Computed values

[r²SCAN] HgZnSe2 (mercury zinc selenide) (P3m1): volume = 26.0 Å³ per atom
[AM05] Ni4GeSi3 (Cmc2_1), lattice parameters set to Pt4GeSi3 values: calculated band gap = 0.00 eV